SrCuAs (space group P63/mmc), compare: mixture by RPBE -> bandgap computed using the RPBE functional 0.00 eV
monoclinic manganese trifluoride (MnF3) (space group No. 14) by r2SCAN+U -> highest magnetic moment on any atom 3.34 μB, volume magnetization μ0M 0.90 T; vs experiment: MnF3 (monoclinic, C2/c): ordered moment = 4 μB (for Mn, 4.2 K)
LaSbO4 (space group C2/c) by r2SCAN -> ΔHf -2.5 eV per atom
monoclinic Mg2Mn3O8Re (space group No. 12) by r2SCAN -> computed Eg (direct) 0.42 eV
monoclinic LiO2Sm (space group No. 14) by r2SCAN -> ρ_calc 6.66 g/cm3, energy above the convex hull of competing phases -10 meV atom⁻¹; vs experiment: density = 6.64 g/cm³ (δ, powder, from unit cell)
cubic HMgPd3 (space group No. 221) by r2SCAN -> ρ_calc 9.01 g/cm3, energy above the convex hull of competing phases -24 meV atom⁻¹, cohesive energy 3.72 eV per atom, D(EF) 0.65 per eV per atom
tetragonal Mn4SnTe2 (space group No. 129) by r2SCAN+rVV10 -> volume per atom 26 Å³/atom
K2SnF6 (space group P-3m1) by HSE06 -> computed band-gap energy 7.9 eV
NaPdZr2F11 (space group C2/m) by r2SCAN -> highest magnetic moment on any atom 1.47 μB, volume magnetization μ0M 0.00 T, magnetic energy difference ΔE = E_other − EFM (lowest-energy other order) -4 meV per magnetic atom
double perovskite Cs2BiCuCl6 (space group Fm-3m) by HSE06 with spin-orbit coupling -> computed band-gap energy 1.5 eV
orthorhombic CaMoO3 (space group No. 62) by PBE -> highest magnetic moment on any atom 0.64 μB, volume magnetization μ0M 0.00 T, modulus of the electron spin polarization P(EF) 0.0 %, magnetic energy difference ΔE = E_other − EFM (lowest-energy other order) -21 meV per magnetic atom
CaNi2SiAs (space group P4/nmm) by r2SCAN+rVV10 -> net magnetization 0.0 Bohr magnetons per atom